Al7BN8 in No. 8, Pt atom occupying an Al lattice site, ordered-alloy cell, site 4b, N coordination number 4, mean interatomic distance to these N atoms 1.90 Å by HSE06 => zero phonon line (hole capture at charge -1) 2.58 eV, relaxation energy (hole capture at charge -1) 1.11 eV, mean phonon energy (hole capture at charge -1) 50 meV, lower bound on the Huang Rhys factor (hole capture at charge -1) 22.3, classical barrier to nonradiative capture (hole capture at charge -1) 0.48 eV, emission peak if radiative (hole capture at charge -1) 1.47 eV
Si(100)-(2×1) with two H atoms per dimer, one at each end, Cu atom (in C5H12CuNO; bonded to O and N, and to 2 Si of the surface) of the adsorbed product of the step Si-H* + Cu(dmap)2 → Si-Cu(dmap)* + Hdmap (dmap = 1-dimethylamino-2-propoxo), coverage 0.85 × 10¹⁴ cm⁻² by PBEsol ΔSCF on r²SCAN+rVV10 geometries (remark: not checked against measurements; the product may have lower forms; less sure for a transition metal in a compound) => core-level Cu 2p3/2 binding-energy shift (relative to Cu bonded to 2 O and 2 C in gaseous Cu(hfac)(vtms)) -2.18 eV
ferroelectric Pca2_1 ZrO2(111) film sandwiched between Ru(0001) electrodes under short-circuit conditions, 6 cation planes thick, hcp Ru strained to fit the film, abrupt single-domain model, polarization counted from cubic fluorite, with 1/2 O removed and 1/2 F added for each outermost cation at its top interface, polarized away from the top interface by TASK on r²SCAN+rVV10 geometries (remark: not checked against measurements) => out-of-plane electric field in the film (negative if it opposes the polarization) 3.3 MV/cm
alpha-Al2O3 in R-3c, W on Al's site, net spin 3 μB at charge 0 and 2 μB at charge -1 by r2SCAN (remark: a lower state was found; such values missed their lab check) => emission width at 0 K (hole capture at charge -1) 0.69 eV
gaseous RuO(OH), name: hydroxooxoruthenium by binary-encounter-Bethe (BEB) theory on G0W0 levels//ωB97X-D3(BJ) (remark: not checked against measurements; a ground state's spin is unsure) => peak total electron-impact ionization cross section 9.63 Å², electron energy at the peak of the ionization cross section 84 eV
reaction Ti(N(CH3)2)2Cl2* → Ti(N(CH3)2)2Cl* + Cl* on Si-terminated C54-TiSi2(111) precovered with 3.7 N(CH3)2 per nm², in-plane cell area 1.36 nm² by harmonic transition-state theory on optB88-vdW//rev-vdW-DF2 (remark: the same calculation in rev-vdW-DF2 missed its lab check on clean surfaces' barriers; the saddle has no imaginary mode on a rigid slab; the surface itself rearranges; the layer rearranges into a higher form than its reference, and a lower one may exist; may be too fast, as any rise to the separated fragments isn't counted) => log10 of the forward rate constant in s⁻¹ (200 °C) -9.1, log10 of the forward rate constant in s⁻¹ (300 °C) -5.7, log10 of the forward rate constant in s⁻¹ (400 °C) -3.3, log10 of the reaction probability per collision from the gas (300 °C, if the layer doesn't block it) -17.6
H3O⁺-assisted cleavage of the Si-Si bond in the silicon model cluster SiF3-SiH3 by HF in water, 1 M pre-complexed etchant, +3 explicit H2O, associative route by ωB97M-V/SMD//B3LYP-D4 (remark: this method missed its lab check; the change with temperature is unreliable) => Gibbs energy barrier at 80 °C (largest rise from the reactants or any minimum reached first) 145.7 kJ/mol, log10 of the Eyring rate per bond in s⁻¹ (80 °C, 1 mol/L of preassociated etchant) -8.7
SiO2 on 4H-SiC(1-100), C atom (bonded to 4 Si at 1.86 to 1.95 Å; 3.1 Å from the defect's centre; 3.7 Å into the 4H-SiC from the interface) at a C vacancy (charge +2; 5.6 Å into the 4H-SiC from the interface) in a stack by PBEsol ΔSCF on HSE06 geometries (remark: atoms' shifts narrowly missed their lab check; one small model of the interface) => core-level C 1s binding-energy shift (relative to the same atom without the defect) 0.82 eV, initial-state part of the C 1s shift (relative to the same atom without the defect) 0.95 eV, final-state (screening) part of the C 1s shift (relative to the same atom without the defect) -0.13 eV
interstitial H in a non-crystalline In-Ga-Zn mixed oxide (In:Ga:Zn = 5:1:6 by moles of metal), 162-atom supercell, sample 2, EF at the CBM, referenced to ½H2 by DD-PBE0 (remark: a learned potential made the glass; the activation energy is too high, to judge by measurements) => lowest formation energy plus long-range migration barrier (charge +1) 0.14 eV
Ga-Zn-O in the amorphous phase (Ga:Zn at. ratio 1:5), 78 O atoms, sample 5, generated by quenching, no defect introduced by r2SCAN (remark: not checked against measurements; a learned potential made the glass) => mean initial-state O 1s binding-energy shift (of the 3 bonded to 2 Ga and 1 Zn, relative to the mean of all) 0.14 eV, mean initial-state O 1s binding-energy shift (of the 16 bonded to 1 Ga and 2 Zn, relative to the mean of all) -0.20 eV, mean initial-state O 1s binding-energy shift (of the 23 bonded to 1 Ga and 3 Zn, relative to the mean of all) 0.26 eV, mean initial-state O 1s binding-energy shift (of the 31 bonded to 4 Zn, relative to the mean of all) -0.08 eV
amorphous HfOF2, reaction HfI2* + F* + HI(g) → HfI3* + HF(g) at a top Hf atom (originally bonded to 6 F), 1.39 nm² cell by HSE06-D3(BJ)//r²SCAN+rVV10 (remark: not checked against measurements; a state may be metastable; one site of one small amorphous model) => reaction energy of the ligand's uptake 0.24 eV
Si0.5Ge0.5(100) with each dimer's Si capped by OH and its Ge by H, in an anti-aligned (alternating-side) pattern along the row, recoil ejection of GeH from the surface, kick along the outward normal to the group GeH as a whole, which has 1 Ge-Ge and 2 Ge-Si bonds to the surface and whose Ge lies 2.12 Å below the highest atom, 1.22 nm² cell at 0 K, one trajectory after a recoil of 8.166 eV, the departing fragment being the kicked atoms with any ligands that hung on them, less any that have broken away by r²SCAN molecular dynamics => force pulling the departing fragment back (at 11.8 fs) 3.19 eV/Å, force pulling the departing fragment back (at 23.8 fs) 4.19 eV/Å, force pulling the departing fragment back (at 38.8 fs) 3.64 eV/Å, force pulling the departing fragment back (at 57.32 fs) 1.96 eV/Å, force pulling the departing fragment back (at 82.86 fs) 0.69 eV/Å, force pulling the departing fragment back (at 112.17 fs) 0.89 eV/Å
Cu substituting for Sc at the coincidence interface of Al3Sc(111) with Ti(0001), one solute atom per 0.87 nm², matched at 1:4 surface cells, rotated by 0°, Ti strained by -1.6% and -1.6% by r2SCAN (remark: not checked against measurements; an idealized interface, with no sites tried inside the Ti) => segregation energy from a substitutional site in bulk Al3Sc (negative if bound) (most stable site) -1.23 eV
Se-substituted BAs (F-43m, As-site dopant fraction 3.12%, dopant concentration 1.1×10²¹ cm⁻³), neutral dopants in a periodic supercell, lattice constants fixed at the undoped r2SCAN values, -43m site symmetry by r2SCAN (remark: not checked against measurements) => mean nearest-neighbor distance of Se 2.126 Å, displacement of Se from the lattice site 0.00 Å, mean nearest-neighbor distance of the replaced atom in the undoped host 2.072 Å
CuAu-I ordered In0.5Ga0.5As, Ru atom occupying a Ga lattice site, In and Ga in alternate (001) planes (the real alloy is mostly random), charge +1, atom: As with 1 Ru at 2.37 Å, 1 Ga at 2.53 Å and 2 In at 2.67 Å, 2.4 Å from the defect by r²SCAN ΔSCF (remark: such values missed their lab check; one k-point can split like atoms by about 0.3 eV) => core-level As 3d binding-energy shift (relative to the perfect crystal) 0.28 eV, initial-state part of the As 3d shift (relative to the perfect crystal) 0.43 eV, final-state (screening) part of the As 3d shift (relative to the perfect crystal) -0.15 eV
GaAs, Sn atom occupying a Ga lattice site adjacent to an O atom occupying an As lattice site, most favourable atomic arrangement for each defect charge by r2SCAN (remark: the pair may not be bound; one charge would lose its carrier to a band) => transition level above valence band (+2/0) -0.01 eV, pressure coefficient of the transition level's height above the valence band (+2/0) -35 meV/GPa, pressure coefficient of the transition level's depth below the conduction band (+2/0) 146 meV/GPa
bare zinc-blende ZnS(110), O atom (bonded to H and C; donating an H bond to O) of intact adsorbed acetylacetone (enol), coverage 0.82 × 10¹⁴ cm⁻² by r²SCAN+rVV10 => bond length O-H 1.02 Å, bond length O-C 1.32 Å, hydrogen-bond length from H to its acceptor (donated to O) 1.59 Å, height above the adsorbate-free surface's top heavy atom 1.3 Å
diffusion of Be along the fcc Rh Σ5 (310)[001] symmetric tilt GB by PBEsol (remark: the same calculation in r2SCAN missed its lab check) => energy of the substitutional Be above the most stable state of Be there 0.48 eV, energy of the pair of substitutional Be and a vacancy on Rh sites above the most stable state of Be there 1.87 eV, energy of the Be interstitial or interstitialcy above the most stable state of Be there 0.00 eV
hydroxylated (0001) surface of wurtzite ZnO with 5.6 bridging OH groups per nm², surface O atom (bonded to Zn, and to Cl of the adsorbate; 0.7 Å above the adsorbate-free surface's top heavy atom) beside reacted ClF3 (split into ClF2 (on O and Zn) and F (on Zn)), coverage 0.92 × 10¹⁴ cm⁻² by r²SCAN on r²SCAN+rVV10 geometries (remark: the slab has an unscreened polarization field; other products may be lower; less sure, as electrons probably drifted into a level that the hole pulls down) => Bader charge of O (with the core hole, counting its charge) -0.52 e
In-Ga-O in the amorphous phase (In:Ga at. ratio 1:1), O atom (bonded to 2 In and 1 Ga at 1.84 to 2.24 Å), sample 8, generated by quenching, no defect introduced by r²SCAN with semicore states (remark: such values missed their lab check; a learned potential made the glass; the sign means little, as η is near 1) => quadrupole coupling C_Q of ¹⁷O 4.64 MHz
β-Ga2O3, vacancy on the Ga sublattice adjacent to a Hf atom occupying a Ga lattice site, charge -1, spin 1/2, on the Ga site with 4 O at a mean 1.84 Å and the Ga site with 4 O at a mean 1.84 Å, about Cs symmetry, nucleus: Ga with 4 O at 1.83 to 1.86 Å, 3.27 Å from the atom with the most spin, mean of 2 alike by DD-PBE0 on HSE06 geometries (remark: this charge is never the stable one) => quadrupole coupling eQVzz/h of ⁶⁹Ga 13.7 MHz, net spin on the atom (in its Voronoi cell) -0.001 electrons
the reaction Ir(C2H4)2(acac)* → Ir(C2H4)2* + acac* on Ir(111) precovered with 7.4 Si per nm², 1.61 nm² cell, acac: acetylacetonate by r²SCAN+rVV10//rev-vdW-DF2 (remark: the same calculation in rev-vdW-DF2 missed its lab check on clean surfaces' barriers) => activation barrier from the adsorbed reactant 0.32 eV, energy of the transition state relative to the gas-phase reactant -3.56 eV
vapor-phase protolysis WOCl4 + HN(CH3)2 -> WO(N(CH3)2)Cl3 + HCl by ωB97M-V//ωB97X-D3(BJ) (remark: this method missed its lab check on transition metals' reaction enthalpies) => reaction enthalpy at 298 K -29.6 kJ/mol, Gibbs energy of reaction at 100 °C and 1 bar -25.3 kJ/mol, Gibbs energy of reaction at 200 °C and 1 bar -23.7 kJ/mol, Gibbs energy of reaction at 300 °C and 1 bar -22.2 kJ/mol, Gibbs energy of reaction at 400 °C and 1 bar -20.7 kJ/mol
β-Si3N4(0001) with 6.0 NH2 and 6.0 NH per nm², reaction Al-N-H* + SiH2Cl2 → Al-N-SiH2Cl* + HCl (next cycle's ligand exchange; following N-H* + AlMe3 → N-AlMe2* + CH4 and then N-AlMe2* + NH3 → N-AlMe(NH2)* + CH4 and then N-AlMe(NH2)* + NH3 → N-Al(NH2)2* + CH4; the grafted Al is bonded to one N and two NH2 of the surface), 1.50 nm² cell by HSE06-D3(BJ)//r²SCAN+rVV10 (remark: r2SCAN+rVV10 missed its lab check on barriers) => activation barrier (from the adsorbed state) 0.48 eV, transition-state energy (relative to the separated reactants) -1.00 eV, reverse barrier (from the adsorbed products) 0.04 eV, overall barrier (largest rise from any state to a later one, desorption included) 1.29 eV